Formula; Symmetry; System; Functional; Remark; Result
MgCd₃Hg₃Te₇; Cm; point defect V_Te (q = 0) (site 5 of 7), calculated in a cell of 42 atoms; HSE06 hybrid DFT; -; "calculated largest energy gap near the Fermi level 0.723 eV; calculated HOMO-LUMO energy gap ΔEHL 0.723 eV"
MgHg₂Se₃; Imm2; -; DFT (PBEsol); -; atomic volume 27.9 Å³ per atom
BaCuBiAs; P4/nmm; (100) surface, film thickness 6.5 Å; DFT (PBEsol); -; "mean distance to the closest neighbouring atom 2.779 angstrom; slab thickness d between the centres of the outermost atoms 4.878 angstrom; shortest interatomic contact 2.398 angstrom"
Ta₅Cr; Cmmm; (010) surface, film thickness 13.6 Å; r2SCAN meta-GGA; -; surface energy γ 2.54 J m-2
Sn2Si3C2Ge3; I-4m2; (100) surface, 5.6 Å film; HSE06 hybrid DFT; -; DOS near EF (about ±0.2 eV) 0.328 states/eV per atom
MgSe₂; Pnnm; point defect Se_Mg (q = 0), calculated in a cell of 24 atoms; optB88-vdW; -; "calculated largest energy gap near the Fermi level 0.219 eV; calculated HOMO-LUMO energy gap ΔEHL 0.219 eV"
AgAuAl₂O₄; P-6m2; -; SevenNet-l3i5 (machine-learned potential); -; "arithmetic mean of the Voigt and Reuss shear moduli 56.45 GPa; Young's modulus (Voigt–Reuss–Hill average) 151.6 GPa; C11 271.5 GPa; C12 97.57 GPa; C13 80.41 GPa; C33 398.6 GPa"
BaCuAs; I4₁md; (110) surface, film thickness 9.4 Å; MACE-MPA-0 (machine-learned potential); -; surface energy γ 0.55 J m-2
Mg₄RhGa; I4/mcm; point defect V_Ga (q = 0), calculated in a cell of 24 atoms; r2SCAN meta-GGA; -; DOS near EF (about ±0.4 eV) 0.390 states/eV per atom
Zr8Au; I4/mmm; (001) surface, 6.3 Å film; HSEsol; -; work function Φ 3.78 eV
Sr₂CaAg₃; P-3m1; (10-10) surface, film thickness 4.6 Å; SOGGA; -; work function Φ 2.49 eV
ScIn₃GaN₅; Imm2; (100) surface, film thickness 3.4 Å; HSE06 hybrid DFT; doubtful: the cells may differ in a second way, such as a distortion that only some of them made, so their differences needn't come from the stated change; conduction band minimum below the vacuum level 3.42 eV